Computed values

- hydroxylated α-cristobalite SiO2(101) with 4.9 single silanols per nm², reaction O-Hf(NEtMe)3* + AcOH → O-Hf(NEtMe)2(OAc)* + HNEtMe (co-reactant's ligand exchange; following O-H* + Hf(NEtMe)4 → O-Hf(NEtMe)3* + HNEtMe; the grafted Hf is bonded to one O and one OH of the surface), 1.63 nm² cell: r²SCAN+rVV10 (remark: not checked against measurements) energy of adsorption before reaction, with negative values for bound states -1.04 eV, energy of the separated products relative to the separated reactants, at the best site found -1.24 eV
- bare Ge(100), with buckled dimers (p(2×2)), reaction SiH(NMe2)3 → SiH(NMe2)2* + NMe2* (dissociative adsorption), 1.28 nm² cell: RPBE//r²SCAN+rVV10 (remark: not checked against measurements) energy of adsorption before reaction, with negative values for bound states 0.57 eV, E_rxn (product vs. separated reactants) 0.37 eV, ΔE_rxn from the separated reactants to the product, at the most favourable site found 0.28 eV
- Si(100)-(2×1), with one H on each dimer atom, reaction Si-H* + Sb(NMe2)3 → Si-Sb(NMe2)2* + HNMe2 (ligand exchange on a hydrogen-ended surface), 1.18 nm² cell: rev-vdW-DF2//r²SCAN+rVV10 (remark: not checked against measurements) energy of adsorption before reaction, with negative values for bound states -0.57 eV, reaction energy from separated reactants to separated products -0.69 eV, E_rxn with the gaseous product still adsorbed, relative to the separated reactants -0.58 eV